reaction Ru(tmm)(CO)3* → Ru(CH2C(CH)CH2)(CO)3* + H* on Ru(0001) precovered with 10.1 O per nm², 1.59 nm² cell, tmm: trimethylenemethane by rev-vdW-DF2 -> breaking C-H bond distance at the TS 1.63 angstrom, magnitude of the imaginary frequency at the transition state in the rigid-slab approximation 825 cm⁻¹, net charge on the adsorbate at the saddle point (Bader partitioning) -0.15 e, zero-point vibrational energy correction to the forward reaction barrier -0.14 eV